DFT results

formula & symmetry & functional & remark & formation enthalpy [eV atom⁻¹] \\
\hline
ordered HfTe0.75Se0.25 & C2 & r²SCAN & - & -0.84 \\
AgIrY2C & P4/mmm & DFT-LDA & - & -0.55 \\
MgYScHfO6 & R3 & SevenNet-0 (machine-learned potential) & - & -3.37 \\
TaLaSi3 & P6_3/mmc & PET-OMAD-S (machine-learned potential) & - & -0.61 \\
CdNaKSiS2Se2 & P1 & r²SCAN & - & -1.01 \\
GaIn3P2As2 & Cm & rSCAN & doubtful: it includes the strain energy of another functional's geometry & -0.39 \\
Li2RbSb & Amm2 & DFT-LDA & - & -0.58 \\
half-Heusler PbPtZr & - & r²SCAN & - & -0.89 \\
Al2GaBSb4 & R3m & GGA-PBEsol & - & 0.13 \\
PbAgBi & P63mc & WC & doubtful: it includes the strain energy of another functional's geometry & 0.06 \\
ordered Sn0.6Si0.1Ge0.3 & R3m & GGA-PBEsol & - & 0.06 \\
zirconium germanate & C2/m & r²SCAN+D3(BJ)-ATM & doubtful: it includes the strain energy of another functional's geometry & -2.70 \\